Computed values

## a-As27Ge21Si18Se34
r2SCAN+rVV10 results
remark: a learned potential made the glass; this method failed its lab check; its conductivities tend to be low
Allen-Feldman thermal conductivity (100 K): 0.165 W/(m K)
Allen-Feldman thermal conductivity (150 K): 0.178 W/(m K)
Allen-Feldman thermal conductivity (200 K): 0.184 W/(m K)
Allen-Feldman thermal conductivity (250 K): 0.187 W/(m K)
Allen-Feldman thermal conductivity (400 K): 0.190 W/(m K)
Allen-Feldman thermal conductivity (500 K): 0.191 W/(m K)